Simulation summary

With DFT-HSE06, we obtain for AgCoF₃ [R3̄c, rhombohedral] a sizes of the largest moments within atomic spheres (Co) of 2.65 μB. Measurements on Mg2GeO4 (spinel, Fd-3m) find an optical gap of 5.1 eV (film, spectroscopic ellipsometry). Calculations on Mg2GeO4 [Imma] with DFT-HSE06 yield a calculated least direct gap of 5.06 eV and a calculated band gap with spin-orbit coupling of 4.94 eV. With DFT-r2SCAN, we obtain for Ti₅CrFe₄ [P4/mmm, tetragonal] a calculated band gap of 0.00 eV. Calculations on La₄YMg₂ [R3̄m, rhombohedral] with DFT-r2SCAN yield an absorption of a small sphere in water (400 to 700 nm) of 19 μm²/μm³ and an absorption of a small sphere in water (700 to 1350 nm) of 4.1 μm²/μm³. Calculations on La₅Pd₅Pt₂ [C2/m, monoclinic] with DFT-r2SCAN yield a resistivity times mean free path along worst axis of 27.2 ×10⁻¹⁶ Ω m². With DFT-r2SCAN, we obtain for Eu₃B₈O₁₆ [P1̄, triclinic] a nearest neighbours (B–O) of 1.35 Å and a nearest neighbours (Eu–O) of 2.39 Å. Calculations on MgIn₁₄Bi [Amm2, orthorhombic] with DFT-r2SCAN yield a mean Bader basin volume (Mg) of 9.3 Å³, a mean Bader basin volume (In) of 27.1 Å³ and a mean Bader basin volume (Bi) of 35.5 Å³. With DFT-r2SCAN, we obtain for Mn₃NiPd₁₂ [P4/mmm, tetragonal] a net magnetic moment of 1.06 μB/atom. With DFT-r2SCAN, we obtain for Ca₃Au₄Al₂ [C2/m, monoclinic] a colour CIELAB (L*) of 81, a colour CIELAB (a*) of 1, a colour CIELAB (b*) of -1 and a colour CIELAB (C*) of 1. With r2SCAN+rVV10, we obtain for C₂H₆ClN₅O₄ [P1̄, triclinic] a mean Bader charge (C) of 1.73 e, a mean Bader charge (H) of 0.51 e, a mean Bader charge (O) of -1.06 e, a mean Bader charge (N) of -1.12 e and a mean Bader charge (Cl) of 3.33 e. Calculations on Sr₂Pd₄Ge₃As [P4̄m2, tetragonal] with DFT-r2SCAN yield an elastic constant (C11) of 141 GPa, an elastic constant (C12) of 52.6 GPa, an elastic constant (C13) of 81.9 GPa, an elastic constant (C33) of 126 GPa, an elastic constant (C44) of 36.9 GPa and an elastic constant (C66) of 19.2 GPa. Calculations on NbNi₄Au [F4̄3m, cubic] with DFT-r2SCAN yield a volume of 12.4 Å³/atom. With r2SCAN+rVV10, we obtain for Cs₃Tl₂Br₉ [P3̄m1, trigonal] an energy above hull of 7 meV/atom, a cohesive energy of 2.74 eV/atom, a density of 5.15 g/cm³ and a formation energy with spin-orbit coupling of -1.273 eV/atom. With r2SCAN+rVV10, we obtain for C8H12CoN2O4S [Pmc21] an effective density of valence states at 300 K of 2.9e+20 per cm³, a distance to the next valence band of its spin of 0.03 eV and a distance to the valence top of the other spin of 0.61 eV. With DFT-r2SCAN, we obtain for Sr4HgSn2 [R-3m] a nearest neighbours (Sr–Hg) of 3.45 Å and a nearest neighbours (Sr–Sn) of 3.46 Å. With DFT-r2SCAN, we obtain for Sr₆Bi₂Ga₁₂O₂₇ [R3, rhombohedral] a bulk over shear modulus of 2.09, a longitudinal sound speed of 5.03 km/s, a transverse sound speed of 2.72 km/s, a mean sound speed of 3.03 km/s, a Debye temperature of 369 K and a minimum lattice thermal conductivity of 0.97 W/(m K). Calculations on ScHfNiIr [F4̄3m, cubic] with DFT-r2SCAN yield a wavelength (dip in reflectance) of 430 nm and a reflectance (dip in reflectance) of 33 %. Calculations on Na2NpS3 [C2/m] with DFT-r2SCAN yield a mean Bader basin volume (Na) of 9.4 Å³, a mean Bader basin volume (Np) of 19.1 Å³ and a mean Bader basin volume (S) of 33.6 Å³. With DFT-r2SCAN, we obtain for Mn3Ga2Al2 [C2/m] a quadrupole coupling size (Al) of 2.20 MHz and a highest NQR line (Al) of 0.656 MHz. Calculations on LuCuGa₂ [Cmcm, orthorhombic] with DFT-r2SCAN yield a mean interband ε2 from 800 to 2500 nm of 25. Calculations on V3Rh2 [I4/mmm] with DFT-r2SCAN yield a formation energy of -0.30 eV/atom. With DFT-r2SCAN, we obtain for CaCu4P3 [P4/mmm] a resistivity times mean free path along worst axis of 18.9 ×10⁻¹⁶ Ω m². With DFT-r2SCAN, we obtain for Sc₄RuAl₃ [P4/mmm, tetragonal] a field gradient Vzz (Ru) of 0.85 ×10²¹ V/m², a field gradient's asymmetry (Ru) of 0.00, a quadrupole coupling size (Ru) of 9.40 MHz and a highest NQR line (Ru) of 2.82 MHz. Calculations on La₃Ni₂P₂N₃ [I4/mmm, tetragonal] with DFT-r2SCAN yield an elastic constant (C11) of 245 GPa, an elastic constant (C12) of 93.2 GPa, an elastic constant (C13) of 94.5 GPa, an elastic constant (C33) of 321 GPa, an elastic constant (C44) of 84.8 GPa and an elastic constant (C66) of 75.0 GPa.